crystal & symmetry & functional & result \\
\hline
C$_{18}$H$_{12}$CuN$_{6}$S$_{4}$ & #2 & r2SCAN+rVV10 & n(Cu 3d) per atom summed over filled states 9.5; mean energy of the filled copper 3d states measured from the valence band edge -3.10 eV; n(C 2p) per atom summed over filled states 2.5; mean energy of the filled carbon 2p states measured from the valence band edge -6.17 eV; n(N 2p) per atom summed over filled states 3.3; mean energy of the filled nitrogen 2p states measured from the valence band edge -5.23 eV \\
CaNiAs & #109 & DFT-r2SCAN & n(Ni 3d) per atom summed over filled states 9.0; Ni 3d-band center vs. E$_{F}$ (occupied states) -1.64 eV; n(As 4s) per atom summed over filled states 1.7; As 4s-band center vs. E$_{F}$ (occupied states) -11.27 eV; n(As 4p) per atom summed over filled states 4.4; As 4p-band center vs. E$_{F}$ (occupied states) -3.28 eV \\
PdIn$_{3}$Sn & #12 & DFT-r2SCAN & n(Pd 4d) per atom summed over filled states 9.3; Pd 4d-band center vs. E$_{F}$ (occupied states) -3.59 eV; n(In 5s) per atom summed over filled states 1.2; In 5s-band center vs. E$_{F}$ (occupied states) -4.98 eV; n(In 5p) per atom summed over filled states 1.8; In 5p-band center vs. E$_{F}$ (occupied states) -3.41 eV \\
Ag$_{7}$CrF$_{12}$ & #148 & r2SCAN+U & n(Ag 4d) per atom summed over filled states 9.7; Ag 4d-band center vs. E$_{F}$ (occupied states) -1.95 eV; n(Cr 3d) per atom summed over filled states 3.9; Cr 3d-band center vs. E$_{F}$ (occupied states) -2.70 eV; n(F 2p) per atom summed over filled states 5.7; F 2p-band center vs. E$_{F}$ (occupied states) -4.03 eV \\
K2Zn4Mn2Si4O15 & Imm2 & r2SCAN+U & n(Si 3p) per atom summed over filled states 0.9; mean energy of the filled silicon 3p states measured from the valence band edge -5.55 eV; n(O 2p) per atom summed over filled states 5.3; mean energy of the filled oxygen 2p states measured from the valence band edge -4.15 eV \\
BaH$_{2}$SiP$_{4}$O$_{14}$ & #2 & DFT-r2SCAN & n(P 3p) per atom summed over filled states 1.1; mean energy of the filled phosphorus 3p states measured from the valence band edge -5.45 eV; n(O 2p) per atom summed over filled states 5.1; mean energy of the filled oxygen 2p states measured from the valence band edge -2.83 eV \\
MnScO$_{3}$ & #14 & r2SCAN+U & n(Mn 3d) per atom summed over filled states 4.9; mean energy of the filled manganese 3d states measured from the valence band edge -3.97 eV; n(Sc 3d) per atom summed over filled states 1.2; mean energy of the filled scandium 3d states measured from the valence band edge -3.94 eV; n(O 2p) per atom summed over filled states 5.0; mean energy of the filled oxygen 2p states measured from the valence band edge -3.64 eV \\
SrCo$_{2}$Sb$_{2}$ & #139 & DFT-r2SCAN & n(Co 3d) per atom summed over filled states 8.1; Co 3d-band center vs. E$_{F}$ (occupied states) -1.66 eV; n(Sb 5s) per atom summed over filled states 1.7; Sb 5s-band center vs. E$_{F}$ (occupied states) -10.14 eV; n(Sb 5p) per atom summed over filled states 3.9; Sb 5p-band center vs. E$_{F}$ (occupied states) -3.66 eV \\
C$_{11}$H$_{9}$ClN$_{4}$OS$_{2}$ & #2 & r2SCAN+rVV10 & n(N 2p) per atom summed over filled states 3.4; mean energy of the filled nitrogen 2p states measured from the valence band edge -4.75 eV; n(S 3p) per atom summed over filled states 3.8; mean energy of the filled sulfur 3p states measured from the valence band edge -3.60 eV; n(Cl 3p) per atom summed over filled states 5.1; mean energy of the filled chlorine 3p states measured from the valence band edge -3.46 eV \\
ZrPd15In4 & P4/mmm & DFT-r2SCAN & n(In 5p) per atom summed over filled states 1.9; In 5p-band center vs. E$_{F}$ (occupied states) -3.61 eV \\
GdCuSb2 & P4/nmm & DFT-r2SCAN & n(Sb 5s) per atom summed over filled states 1.6; Sb 5s-band center vs. E$_{F}$ (occupied states) -9.61 eV; n(Sb 5p) per atom summed over filled states 3.6; Sb 5p-band center vs. E$_{F}$ (occupied states) -3.12 eV \\
ScHfRuZn & #99 & DFT-r2SCAN & n(Zn 3d) per atom summed over filled states 9.9; Zn 3d-band center vs. E$_{F}$ (occupied states) -7.27 eV \\
SrAu$_{2}$Ge$_{2}$ & #129 & DFT-r2SCAN & n(Au 5d) per atom summed over filled states 9.6; Au 5d-band center vs. E$_{F}$ (occupied states) -5.09 eV; n(Ge 4s) per atom summed over filled states 1.7; Ge 4s-band center vs. E$_{F}$ (occupied states) -8.46 eV; n(Ge 4p) per atom summed over filled states 3.2; Ge 4p-band center vs. E$_{F}$ (occupied states) -3.21 eV \\
Na$_{6}$Mn$_{2}$V$_{4}$O$_{15}$ & #13 & r2SCAN+U & n(Mn 3d) per atom summed over filled states 5.1; mean energy of the filled manganese 3d states measured from the valence band edge -2.33 eV; n(V 3d) per atom summed over filled states 3.0; mean energy of the filled vanadium 3d states measured from the valence band edge -4.37 eV; n(O 2p) per atom summed over filled states 4.9; mean energy of the filled oxygen 2p states measured from the valence band edge -3.36 eV \\
LiCe$_{3}$(PO$_{4}$)$_{4}$ & #1 & r2SCAN+U & n(O 2p) per atom summed over filled states 4.9; mean energy of the filled oxygen 2p states measured from the valence band edge -4.08 eV \\
Nb$_{6}$RhGa & #200 & DFT-r2SCAN & n(Ga 4p) per atom summed over filled states 2.3; Ga 4p-band center vs. E$_{F}$ (occupied states) -3.02 eV \\
Y$_{2}$Rh$_{12}$Ge$_{7}$ & #174 & DFT-r2SCAN & n(Y 4d) per atom summed over filled states 2.0; Y 4d-band center vs. E$_{F}$ (occupied states) -2.80 eV; n(Rh 4d) per atom summed over filled states 8.4; Rh 4d-band center vs. E$_{F}$ (occupied states) -2.67 eV; n(Ge 4s) per atom summed over filled states 1.3; Ge 4s-band center vs. E$_{F}$ (occupied states) -9.64 eV \\
C$_{4}$H$_{14}$MnN$_{8}$O$_{6}$ & #2 & r2SCAN+rVV10 & n(N 2p) per atom summed over filled states 3.3; mean energy of the filled nitrogen 2p states measured from the valence band edge -5.41 eV; n(H 1s) per atom summed over filled states 0.4; mean energy of the filled hydrogen 1s states measured from the valence band edge -8.62 eV \\
Pd$_{7}$AuGe$_{2}$ & #139 & DFT-r2SCAN & n(Ge 4p) per atom summed over filled states 2.6; Ge 4p-band center vs. E$_{F}$ (occupied states) -4.45 eV \\
LiZn$_{4}$P$_{3}$ & #166 & DFT-r2SCAN & n(Zn 3d) per atom summed over filled states 10; mean energy of the filled zinc 3d states measured from the valence band edge -7.47 eV; n(P 3p) per atom summed over filled states 4.8; mean energy of the filled phosphorus 3p states measured from the valence band edge -3.09 eV \\
YbCoC2 & Amm2 & DFT-r2SCAN & n(C 2p) per atom summed over filled states 3.2; C 2p-band center vs. E$_{F}$ (occupied states) -5.10 eV \\
Ti$_{5}$TaC$_{6}$ & #12 & DFT-r2SCAN & n(Ti 3d) per atom summed over filled states 2.7; n(Ta 5d) per atom summed over filled states 3.7; n(C 2p) per atom summed over filled states 3.4; C 2p-band center vs. E$_{F}$ (occupied states) -3.57 eV \\
Cr2CoRh & Pmmm & DFT-r2SCAN & n(Cr 3d) per atom summed over filled states 5.0; Cr 3d-band center vs. E$_{F}$ (occupied states) -2.03 eV; n(Co 3d) per atom summed over filled states 7.7; Co 3d-band center vs. E$_{F}$ (occupied states) -2.51 eV; n(Rh 4d) per atom summed over filled states 8.3; Rh 4d-band center vs. E$_{F}$ (occupied states) -2.87 eV \\
CaPdP2O7 & Imma & DFT-r2SCAN & n(Pd 4d) per atom summed over filled states 8.6; mean energy of the filled palladium 4d states measured from the valence band edge -2.88 eV; n(P 3p) per atom summed over filled states 1.1; mean energy of the filled phosphorus 3p states measured from the valence band edge -7.45 eV; n(O 2p) per atom summed over filled states 5.0; mean energy of the filled oxygen 2p states measured from the valence band edge -5.12 eV \\
Sr$_{2}$AuGaN & #11 & DFT-r2SCAN & n(N 2p) per atom summed over filled states 4.6; N 2p-band center vs. E$_{F}$ (occupied states) -2.68 eV \\
Tl$_{2}$GeOS$_{2}$ & #2 & r2SCAN+rVV10 & n(Tl 6s) per atom summed over filled states 1.8; mean energy of the filled thallium 6s states measured from the valence band edge -3.97 eV; n(Tl 6p) per atom summed over filled states 0.7; mean energy of the filled thallium 6p states measured from the valence band edge -2.55 eV; n(Ge 4s) per atom summed over filled states 0.9; mean energy of the filled germanium 4s states measured from the valence band edge -9.13 eV \\
LaAgPb & #186 & DFT-r2SCAN & n(Pb 6s) per atom summed over filled states 1.5; Pb 6s-band center vs. E$_{F}$ (occupied states) -9.10 eV; n(Pb 6p) per atom summed over filled states 3.1; Pb 6p-band center vs. E$_{F}$ (occupied states) -2.09 eV \\
RbBiCuCl$_{6}$ & #5 & r2SCAN+U+rVV10 & n(Rb 4p) per atom summed over filled states 6.0; mean energy of the filled rubidium 4p states measured from the valence band edge -8.80 eV; n(Bi 6s) per atom summed over filled states 2.0; mean energy of the filled bismuth 6s states measured from the valence band edge -8.71 eV; n(Bi 6p) per atom summed over filled states 1.8; n(Cu 3d) per atom summed over filled states 9.3 \\
Ba$_{2}$LaPd$_{4}$Sn$_{3}$ & #115 & DFT-r2SCAN & n(Pd 4d) per atom summed over filled states 9.4; Pd 4d-band center vs. E$_{F}$ (occupied states) -3.16 eV; n(Sn 5s) per atom summed over filled states 1.5; Sn 5s-band center vs. E$_{F}$ (occupied states) -7.42 eV; n(Sn 5p) per atom summed over filled states 3.1; Sn 5p-band center vs. E$_{F}$ (occupied states) -2.34 eV \\
Nb$_{2}$Te$_{3}$O$_{11}$ & #18 & DFT-r2SCAN & n(O 2p) per atom summed over filled states 4.9; mean energy of the filled oxygen 2p states measured from the valence band edge -2.87 eV \\
simple cubic Bi & - & r2SCAN+rVV10 & n(Bi 6s) per atom summed over filled states 1.9; Bi 6s-band center vs. E$_{F}$ (occupied states) -10.82 eV; n(Bi 6p) per atom summed over filled states 3.1; Bi 6p-band center vs. E$_{F}$ (occupied states) -2.61 eV \\
K$_{2}$NaTlCl$_{6}$ & #14 & r2SCAN+rVV10 & n(K 3p) per atom summed over filled states 6.0; mean energy of the filled potassium 3p states measured from the valence band edge -10.85 eV; n(Tl 6s) per atom summed over filled states 1.0; mean energy of the filled thallium 6s states measured from the valence band edge -5.37 eV; n(Tl 6p) per atom summed over filled states 1.3; n(Cl 3p) per atom summed over filled states 5.6 \\